DFT results

## Au6AgIn2Sb (space group Cm), neutral In monovacancy (V_In) (10-fold site), 30-atom cell
HSE06 results
electronic DOS in a window of about ±0.4 eV centered on the Fermi energy: 0.268 states/eV per atom

## CaMgSb2 (space group Pmmn), (100) surface, 8.7 Å film
HSE06 results
ionization energy: 4.00 eV

## Cs3VO2S2 (space group Imm2), (100) slab, 6.5 Å film
HSE06 results
theoretical smallest direct gap: 3.641 eV

## Mg4Ta3MnN8 (space group R-3m), C substitutional on N (C_N) (next to 3 Mg and 3 Ta), 1 in 16
HSE06 results
electronic DOS in a window of about ±0.4 eV centered on the Fermi energy: 0.114 states/eV per atom
spin polarisation near the Fermi level: 6.60 %
net μ_spin per cell: 9.496 μ_B
maximum site-projected spin moment: 4.248 μ_B

## Ga2AlSb3 (space group Cmc2_1), (100) slab, 19.4 Å film
HSEsol results
theoretical smallest direct gap: 1.367 eV

## Sc4Ir2Rh (space group R-3m), (0001) surface, 21.9 Å film
HSE12s results
theoretical bandgap energy: 0.00 eV

## Nb3AsP2 (space group Fdd2), (100) slab, 7.1 Å film
PBEsol results
WF: 4.03 eV

## BaIrRhB2 (space group I-4m2), S substitutional on B (S_B), 1 in 10
vdW-DF3-opt2 results
electronic DOS in a window of about ±0.4 eV centered on the Fermi energy: 0.322 states/eV per atom

## ordered W0.5Mo0.5STe (space group Pm), 2D form, 2 layers
r²SCAN+D3(BJ) results
absorptance of the freestanding film at 589 nm: 18.48 %
absorptance of the freestanding film at 193 nm: 23.87 %

## Ga6Sn (space group P4/nbm), (101) surface, 7.1 Å film
PBEsol results
electronic DOS in a window of about ±0.2 eV centered on the Fermi energy: 0.353 states/eV per atom

## FeCr2Te4 (space group C2/m), Bi substitutional on Te (Bi_Te) (5-fold site), 1 in 16
r²SCAN results
electronic DOS in a window of about ±0.4 eV centered on the Fermi energy: 0.379 states/eV per atom
spin polarisation near the Fermi level: -2.17 %
net μ_spin per cell: 38.78 μ_B
maximum site-projected spin moment: 3.447 μ_B

## TaSn2 (space group P3_212), Ge substitutional on Sn (Ge_Sn), 1 in 18
HSE06 results
remark: doubtful: it includes the strain energy of another functional's geometry
substitution energy: -0.25 eV

## CaY2O2 (space group I4/mmm), (100) slab, 9.7 Å film
PBEsol results
surface energy σ: 0.79 J m-2

## Nb2Cu (space group I4/mcm), (101) slab, 5.7 Å film
r²SCAN+SOC results
WF: 4.09 eV

## Sc9ZrAl2 (space group P4/mmm), In substitutional on Al (In_Al), 1 in 4
LDA results
remark: doubtful: it includes the strain energy of another functional's geometry
substitution energy: -0.31 eV

## Ce2S3, thin (001)-oriented layer, about 8 Å thick
PBEsol results
total magnetic moment per atom: 0.40 μB/atom